{"formula": "FeBi3O7", "sg": "P2_1", "xc": "r2SCAN+U shifted to the HSE06 gap", "index of refraction at 589 nm for light polarized 49° from the c-axis": 2.65, "refractive index along the b axis at 589 nm": 2.72, "refractive index at 589 nm for light polarized at 32° to a": 2.87}
{"formula": "W3Se2S4", "sg": "P-6m2", "xc": "r2SCAN+rVV10 shifted to the HSE06 gap", "no(589 nm)": 4.72, "RI at 589 nm (along c)": 3.03}
{"formula": "Ga2RaSiS6", "sg": "P1", "xc": "r2SCAN shifted to the HSE06 gap", "refractive index at 589 nm for light polarized at 37° to a": 2.33, "refractive index at 589 nm for light polarized at 39° to b": 2.33, "refractive index at 589 nm for light polarized at 51° to b": 2.37}
{"formula": "ScAcNa2Te4", "sg": "P2/m", "xc": "r2SCAN+rVV10 shifted to the HSE06 gap", "index of refraction at 589 nm for light polarized perpendicular to the ab-plane": 2.82, "refractive index along the b axis at 589 nm": 3.20, "n (E ∥ a, λ = 589 nm)": 3.22}
{"formula": "NbS3", "sg": "P21/c", "xc": "r2SCAN+rVV10 shifted to the HSE06 gap", "RI at 589 nm (along c)": 2.99, "refractive index along the b axis at 589 nm": 3.14, "n (E ∥ a, λ = 589 nm)": 4.09}
{"formula": "Sn2Rb3Br4Cl3", "sg": "Imm2", "xc": "r2SCAN+rVV10 shifted to the HSE06 gap", "n (E ∥ a, λ = 589 nm)": 2.40, "refractive index along the b axis at 589 nm": 2.08, "RI at 589 nm (along c)": 2.35}
{"formula": "PbBi4S7", "sg": "Cm", "xc": "r2SCAN+rVV10 shifted to the HSE06 gap", "index of refraction at 589 nm for light polarized 26° from the c-axis": 3.98, "refractive index at 589 nm for light polarized at 11° to a": 4.52, "refractive index along the b axis at 589 nm": 4.92}
{"formula": "GaNi2Na3O6", "sg": "C2/m", "xc": "r2SCAN+U shifted to the HSE06 gap", "index of refraction at 589 nm for light polarized 9° from the c-axis": 1.93, "refractive index n for 589 nm light polarised nearly normal to the b–c plane": 2.28, "refractive index along the b axis at 589 nm": 2.52}